DFT results

bare TiN(100), reaction Mo(PhEt)2 → Mo(PhEt)* + PhEt* (Mo(PhEt)2 = bis(ethylbenzene)molybdenum) at a full inhibitor layer of ethanol (bound by EtOH → C2H5O* + ½ H2; 6.7 per nm²), 1.78 nm² cell, gas at 10 Pa / transition-state theory on optB88-vdW//r²SCAN+rVV10 (remark: not checked against measurements; a structure isn't fully relaxed; a surface atom is drawn up, over an unknown barrier; from a constrained structure, not a true saddle; its electronic state is in doubt; the final products' energy is unknown; with estimated vibrations) / lg(r_net / s⁻¹) per site, competing pathways excluded, T = 150 °C: -89.7 / lg(r_net / s⁻¹) per site, competing pathways excluded, T = 250 °C: -72.9 / lg(r_net / s⁻¹) per site, competing pathways excluded, T = 350 °C: -61.5
bare tungsten(110), reaction Ru(tmm)(CO)3 → C7H5O3Ru* + H* (by C-H scission; Ru(tmm)(CO)3 = tricarbonyl(trimethylenemethane)ruthenium), 10 Pa gas pressure, 1.13 nm² cell / transition-state theory on r²SCAN+rVV10 (remark: this method missed its lab check on sticking probabilities; the adsorbed molecule has a nearly broken bond) / lg(r_net / s⁻¹) per site, competing pathways excluded, T = 150 °C: 4.2 / lg(r_net / s⁻¹) per site, competing pathways excluded, T = 250 °C: 4.2 / lg(r_net / s⁻¹) per site, competing pathways excluded, T = 350 °C: 4.1 / lg(r_net / s⁻¹) per site, competing pathways excluded, T = 450 °C: 4.1
methylated amorphous SiO2 (a model of SiOCH), with 2.8 Si-CH3 and 1.4 OH per nm², carrying the product of O-H* + RuCp2 → O-Ru(C5H5)* + CpH, reaction Ru(C5H5)* + H2 → RuH(C5H5)* + H* (with that H on an atom that held the fragment), 1.45 nm² cell, gas at 10 Pa / transition-state theory on HSE06-D3(BJ)//r²SCAN+rVV10 (remark: not checked against measurements; one patch of a glass that a learned potential made; the product can fall back, so it assumes a further step that takes 1 s; the slab may have a lower form) / lg(r_net / s⁻¹) per site, competing pathways excluded, T = 150 °C: -14.9 / lg(r_net / s⁻¹) per site, competing pathways excluded, T = 250 °C: -14.0 / lg(r_net / s⁻¹) per site, competing pathways excluded, T = 350 °C: -13.4 / lg(r_net / s⁻¹) per site, competing pathways excluded, T = 450 °C: -12.9
non-crystalline Al2O3 with 7.2 surface OH groups per square nanometer, reaction MoCl5 → MoCl4* + Cl* at a full inhibitor layer of phenol (bound by phenol + OH* → C6H5O* + H2O; 3.6 per nm²), less one molecule per cell,, 10 Pa gas pressure, 1.11 nm² cell / transition-state theory on r²SCAN+rVV10 (remark: not checked against measurements; from a constrained structure, not a true saddle; one patch of a glass that a learned potential made; the product can fall back, so it assumes a further step that takes 1 s; the slab has a lower form; with estimated vibrations) / lg(r_net / s⁻¹) per site, competing pathways excluded, T = 250 °C: -11.1 / lg(r_net / s⁻¹) per site, competing pathways excluded, T = 400 °C: -11.7 / lg(r_net / s⁻¹) per site, competing pathways excluded, T = 550 °C: -12.1